formula & symmetry & case & functional & remark & result \\
\hline
clean amorphous InGaZnO4 surface & - & O atom (in HO2; bonded to H and O, and to Zn of the surface) of reacted H2O2 (split into HO2 (on Zn) and H (on O)), adsorption density 0.86 nm⁻² & r2SCAN ΔSCF on r2SCAN+rVV10 geometries & not checked against measurements; one small patch, and a learned potential made the glass; other products may be lower & initial-state part of the O 1s shift (relative to O bonded to H and O in gaseous H2O2) 1.64 eV \\
bare cubic TaN(100), distorted & - & O atom (bonded to C; one of 2 alike) of intact adsorbed Mo(CO)6, coverage 0.65 per nm² & r2SCAN ΔSCF on r2SCAN+rVV10 geometries & not checked against measurements; the thin slab distorts; the surface is metastable, as it has a lower form; the slab is probably too thin, so it may be 0.4 eV off & initial-state part of the O 1s shift (relative to O bonded to C in gaseous hexacarbonylmolybdenum, after adding the adsorbate-free surface's work function) -1.36 eV \\
α-cristobalite SiO2(101) with 4.9 Si-CH3 per nm² & - & O atom (in O3; bonded to O, and to C of the surface) of reacted O3 (turned into CH3O3 (with CH3 from the slab, on Si)), coverage 0.61 per nm² & r2SCAN ΔSCF on r2SCAN+rVV10 geometries & not checked against measurements; other products may be lower & ΔBE_initial(O 1s) vs O bonded to O in gas-phase O3 -1.17 eV \\
non-crystalline HfO2 carrying 6.7 OH per nm² of surface & - & O atom (in Cl4MoO; bonded to Mo) of reacted MoOCl4 (split into Cl3MoO (on O) and Cl (on Hf)), adsorption density 0.84 nm⁻² & r2SCAN ΔSCF on r2SCAN+rVV10 geometries & not checked against measurements; one small patch, and a learned potential made the glass; other products may be lower & initial-state part of BE(O 1s) − BE(1s of Mo-bonded O in MoOCl4 gas) -1.92 eV \\
alpha-alumina & R-3c & substitutional Au impurity at the Al site (Au(Al)), charge +2, atom: O with 3 Al at 1.88 to 2.01 Å and 1 Au at 1.98 Å, 2.0 Å from the defect & r2SCAN ΔSCF & such values missed their lab check & initial-state component of the oxygen 1s XPS chemical shift, referenced to the defect-free host 2.30 eV \\
hydroxylated MgO(111), with 13.1 bridging OH per nm² & - & O atom (bonded to O and 3 Mg of the surface) of reacted atomic O (turned into HO2 (with OH from the slab, on Mg)), coverage 1.09 per nm² & r2SCAN ΔSCF on r2SCAN+rVV10 geometries & not checked against measurements; other products may be lower & initial-state O 1s chemical shift referenced to O bonded to 2 H atoms in the free H2O molecule -2.18 eV \\
m-HfO2(001) on a-SiO2 & - & O atom (bonded to 2 Hf at 2.04 to 2.05 Å and 1 La at 2.29 Å; bonded to the added La; 2.0 Å into the monoclinic HfO2 from the interface) at an O vacancy with 2 La in place of 2 Hf beside it (charge -1; spin moment 1 μB; 0.9 Å into the monoclinic HfO2 from the interface) in a stack & PBEsol ΔSCF on HSE06 geometries & atoms' shifts narrowly missed their lab check; one small model of the interface; includes a wider rearrangement of the stack & initial-state contribution to the O 1s core-level shift relative to the average line inside defect-free monoclinic HfO2 -0.69 eV; final-state contribution to the O 1s core-level shift relative to the average line inside defect-free monoclinic HfO2 -0.05 eV \\
(0001)-oriented hexagonal La2O3 with a hydroxylated surface carrying 10.0 OH sites per nm² & - & O atom (in CH3O3S; bonded to S, and to 2 La of the surface; accepting an H bond from O) of the adsorbed product of the step OH* + MeSO3H → O3SMe* + H2O, adsorption density 0.83 nm⁻² & r2SCAN ΔSCF on r2SCAN+rVV10 geometries & not checked against measurements; one of several forms of this termination; the surface is metastable, as it has a lower form; the product may have lower forms & initial-state part of the O 1s shift (relative to O bonded to S in gaseous MeSO3H) -0.57 eV \\